| Formula | Space group | Case | Theory | Bader charge of Zn (in the lowest state) [e] | Magnetic moment of Zn (in the lowest state) [μB] | Relaxation volume (in the lowest state) [Å³] | Shortest Zn-N distance (in the lowest state) [Å] | Shortest Zn-Ta distance (in the lowest state) [Å] |
|---|---|---|---|---|---|---|---|---|
| hexagonal tantalum(III) nitride | P-62m | migration of the Zn interstitial | r2SCAN meta-GGA | -0.60 | 0 | 17.4 | 1.96 | 2.32 |